Calculated properties

amorphous SiO2 with 4.1 OH/nm², reaction O-H* + O-Ni(acac)* → (O)2Ni* + Hacac (later ligand exchange; following O-H* + Ni(acac)2 → O-Ni(acac)* + Hacac; the grafted Ni is bonded to one O, one OH and one Si of the surface), 1.45 nm² simulation cell; r2SCAN+rVV10 (remark: a structure isn't fully relaxed; one patch of a glass that a learned potential made); TS distance between the H and O atoms that become bonded: 1.17 Å; TS bond length of the O–H bond that is cleaved: 1.26 Å; TS bond length of the shorter of the two Ni–O bonds that are cleaved: 1.81 Å; TS bond length of the longer of the two Ni–O bonds that are cleaved: 1.86 Å; lower limit of the transition-state imaginary frequency: 707 1/cm